| Crystal | Symmetry | Case | experiment | Functional | Remark | Result |
|---|---|---|---|---|---|---|
| ZrAs₂O₆F₂ | P-3m1 | - | - | SevenNet-0+D3(BJ) (machine-learned potential) | - | volume 15.7 Å³ per atom |
| K2NiF4-type Ba₂SnO₄ | - | +4.5% uniaxial deformation along [100] | - | PBEsol | - | lowest optical phonon at the zone centre (negative if imaginary) 77.82 cm⁻¹ |
| ordered Si₀.₅Ge₀.₅ | Pmma | - | - | r²SCAN | - | lowest optical phonon at the zone centre (negative if imaginary) 108.6 cm⁻¹; mean lattice thermal conductivity at 300 K 67.21 W/(m K); mean lattice thermal conductivity at 300 K with a single isotope of each element 78.50 W/(m K) |
| HfAg₂In | F-43m | - | - | LDA | - | formation energy -0.06 eV per atom |
| YBiO₂Se | Cmcm | - | - | LDA | doubtful: it includes the strain energy of another functional's geometry | energy of mixing from Bi2O2Se and Y2O2Se in the I4/mmm structure 18.55 meV/atom |
| BaLa₂O₄ | Cmcm | - | - | HSE06 | - | lowest optical phonon at the zone centre (negative if imaginary) 29.67 cm⁻¹ |
| ScAl3N4 | Amm2 | +2% biaxial strain in the (010) plane, other dimensions held | - | M06-HF | - | calculated smallest direct gap 9.626 eV |
| Ba2Y2Zn3Ag5 | P1 | - | - | HSE06 | - | volume 25.3 Å³ per atom |
| TaHfMoS₆ | P3m1 | with the lattice vectors of TaTiMoS₆ | - | r2SCAN+D3(BJ) | - | calculated band gap 0.00 eV |
| TiNb | I4/mmm | - | - | r2SCAN+SOC | - | volume 17.6 Å³ per atom |
| Ba₂TaMnO₆ | Fm-3m | - | - | PBEsol | not the ground state | net magnetic moment 0.40 μB per atom |
| NaAg₃ZrSe₄ | P-43m | - | - | MS1 | - | hole mass (harmonic mean over directions) 0.645 m_e |
| ScIr2In | Fm-3m | - | - | RPA@r2SCAN | - | formation energy -0.72 eV per atom |
| Ba2Sr2Cu | P4/mmm | - | - | PBEsol | - | resistivity at 300 K 58.7 μΩ cm |
| Sc2InN3 | I4/mmm | - | - | PET-OMat-S+D3(BJ) (machine-learned potential) | - | mean lattice thermal conductivity at 300 K 16.28 W/(m K); lattice thermal conductivity across the c axis at 300 K 18.69 W/(m K); mean lattice thermal conductivity at 300 K with a single isotope of each element 16.30 W/(m K) |
| BeO | Fm-3m | - | BeO (phase not stated): refractive index 1.73 (at 589 nm, mean index); BeO (wurtzite, P63mc): exciton binding energy 175 meV | HSE06+BSE | - | binding energy of the lowest direct exciton 0.750 eV; energy of the lowest bright exciton 9.754 eV; refractive index at 589 nm with excitons 1.947 |
| VGeSb | I4mm | - | - | HSEsol | - | lowest optical phonon at the zone centre (negative if imaginary) 160.5 cm⁻¹ |
| PbHg₃S₂Te₂ | Amm2 | - | - | PBEsol | - | lowest optical phonon at the zone centre (negative if imaginary) 11.49 cm⁻¹ |
| Hf₂RuPd | Fm-3m | - | - | PBEsol | - | volume 17.1 Å³ per atom |
| ZrNb₂N₃ | R32 | - | - | r²SCAN | - | resistivity from phonons at 300 K (in the basal plane) 78.48 μΩ cm; resistivity from phonons at 300 K (along c) 24.34 μΩ cm; electron-phonon coupling constant λ 0.463; electrons' mean free path at 300 K 4.324 nm |
| Mo₈NbW | P-1 | - | - | BEEF-vdW | - | volume 16.1 Å³ per atom |
| K2TiTaO6 | Fm-3m | - | - | SCAN+rVV10 | - | volume 12.3 Å³ per atom |
| RbKAuAs | Ama2 | at 6 GPa | - | BLYP | - | calculated band gap 0.97 eV |
| Zr₂PtPd | Amm2 | - | - | r2SCAN+SOC | - | volume 19.0 Å³ per atom |
| Hf₂GePtS₈ | C2/m | - | - | LC-ωPBE | - | calculated smallest direct gap 5.942 eV |
| ordered Sn₀.₅Ge₀.₂₅Si₀.₂₅ | Pmm2 | -2.25% strain along the [010] axis, no transverse cell relaxation | - | GFN1-xTB (tight binding) | - | energy relative to the unstrained cell 4.570 meV/atom; uniaxial stress, positive in tension -2.412 GPa |
| Ag2Zn3Al3 | R32 | - | - | r2SCAN+SOC | - | formation energy 0.01 eV per atom |
| HfAuZn2 | F-43m | - | - | r²SCAN | - | density 12.64 g/cm³; mean distance to the nearest neighbour 2.785 Å; lattice constant a 6.432 Å; mean distance from the Au site to its 8 nearest neighbours 2.785 Å |
| MgTiCu2 | Fm-3m | - | - | PET-OMAD-S (machine-learned potential) | - | volume 14.2 Å³ per atom |
| KLuPo2 | P63/mmc | - | - | LDA | - | calculated band gap 1.06 eV |
| ordered Ga₀.₂Al₀.₈N | Imm2 | - | - | PBEsol | without LO-TO splitting | highest zone-center phonon frequency 777 cm⁻¹ |
| Pb₇S₂Se₃Te₂ | R3m | - | - | PBEsol | - | hole mass (harmonic mean over directions) 0.764 m_e |